Calculated properties

With r2SCAN, we obtain for a Sb-for-Sn substitution in SrCaNi4Sn2 (P-6m2, hexagonal) (substitution level 1/8) a unit-cell edge length a of 4.333 Å, a c of 10.12 Å, a mean dopant–neighbour distance over the 6 closest atoms of 2.519 Å and a volume change per atom of -0.274 %.
With LDA, we obtain for a Se-for-Te substitution in a sheet of ZrTe (substitution level 1/18) (remark: doubtful: it includes the strain energy of another functional's geometry) a substitution energy E_sub of -0.79 eV.
With HSE06, we obtain for a Pb-for-In substitution (site 1 of 2) in InGaPAs (P2, monoclinic) (substitution level 1/6) (remark: doubtful: it includes the strain energy of another functional's geometry) a substitution energy E_sub of 1.78 eV.
Calculations on Zr3Ti3GeSi2 (P31m) with PBEsol+DMFT yield a max. long-lived d moment (PM state) of 0.141 μ_B and a max. instantaneous d moment of 1.633 μ_B.
Calculations on the (110) surface of RuPtNi2 (P4/mmm) (5.6 Å film) with WC yield a workfunction of 4.90 eV.
With r2SCAN, we obtain for a B-for-C substitution in calcite CaCO3 (R-3c, rhombohedral) (substitution level 1/8) a total spin magnetic moment of the cell of 1 μ_B and a maximum atom-resolved spin moment of 0.231 μ_B.
With r2SCAN, we obtain for Mo substituting for Mn in TaMnCo2 (Fm-3m) (1 in 8) a substitution energy E_sub of 1.12 eV.
With r²SCAN+rVV10, we obtain for a neutral Cu monovacancy in Cu3SbSe4 (P-43m, cubic) (relative to the pure elements, supercell of 32 atoms) a ΔEf of 0.63 eV.
With PBEsol+D3, we obtain for a freestanding sheet of Bi2Sb2TeSe5 an EA of 4.87 eV.
With r²SCAN+SOC, we obtain for the Ru3Pt2Ag (010) surface (Cm, monoclinic) (8.1 Å thick film) a N(E) within ~0.2 eV of EF of 1.260 states/eV per atom.
Calculations on the (10-11) surface of Ir4Ni (R-3m) (7.0 Å film) with vdW-DF yield a calculated band gap of 0.00 eV.
With HSEsol, we obtain for the SrIn5 (10-10) surface (P6/mmm, hexagonal) (9.0 Å thick film) (remark: doubtful: it includes the strain energy of another functional's geometry) a γ_surf of 0.65 J/m^2.
Calculations on NbWO5 (C2/c, monoclinic) with PBEsol yield an E_form of -2.35 eV atom⁻¹.
Calculations on the Y3Rh2In (110) surface (P4/mmm, tetragonal) (7.2 Å thick film) with HSE06 yield a workfunction of 3.48 eV.
With SevenNet-l3i5 (machine-learned potential), we obtain for CaSb2O4 (C2/m, monoclinic) (remark: doubtful: it relaxed to a cell whose proportions differ from the given one's by over 8%) an E_form of -1.79 eV atom⁻¹.
Calculations on the (001) surface of η-AuSn4 (Ccce) (6.5 Å film) with optB88-vdW (remark: doubtful: it includes the strain energy of another functional's geometry) yield a γ_surf of 0.54 J/m^2.
With r²SCAN+rVV10, we obtain for S substituting for Se (site 5 of 5) in NbW3Se5Te3 (P1) (1 in 10) a N(E) within ~0.4 eV of EF of 0.365 states/eV per atom.
Calculations on the (111) surface of Sc6Sn2N (Fm-3m) (15.4 Å film) with r2SCAN yield a workfunction of 3.83 eV.
Calculations on the GeO2 (100) surface (C2/m, monoclinic) (13.7 Å thick film) with PBEsol yield a valence band maximum below the vacuum level of 8.43 eV.
With LDA, we obtain for a neutral Bi self-interstitial in Bi2SbSe3 (P-3m1, trigonal) (relative to the pure elements, supercell of 36 atoms) (remark: doubtful: it includes the strain energy of another functional's geometry) a ΔEf of 1.14 eV.
Calculations on an As-for-Se substitution in 2H-NbSe2 (P6_3/mmc, hexagonal) (substitution level 1/16) with r2SCAN (remark: doubtful: it includes the strain energy of another functional's geometry) yield a substitution energy E_sub of 1.66 eV.
Calculations on Ta5Mo (C2/m, monoclinic) with PBEsol yield a N(E) within ~0.4 eV of EF of 1.106 states/eV per atom.
Calculations on a Li-for-Si substitution in Co2FeSi (Fm-3m, cubic) (substitution level 1/8) with r2SCAN yield a N(E) within ~0.4 eV of EF of 0.181 states/eV per atom, a spin polarization near EF of 71.68 %, a total spin magnetic moment of the cell of 45 μ_B and a maximum atom-resolved spin moment of 3.056 μ_B.
Calculations on a Ga-for-B substitution (4-fold site) in VB3 (C2/m, monoclinic) (substitution level 1/18) with HSE06 yield a N(E) within ~0.4 eV of EF of 0.144 states/eV per atom.